Calculated properties

Formula; Symmetry; Case; Method; Remark; Surface formation energy [J m-2]
AlGeNaO4; #82; (121) surface plane; r2SCAN; may be polar; 1.37
BaCuGe; #194; (11-24) surface plane; r2SCAN; -; 0.74
BeCa2Sb2; #122; (101) surface plane; r2SCAN; -; 0.71
In2SSbSe; #164; (0001) surface plane; r2SCAN+rVV10; -; 0.13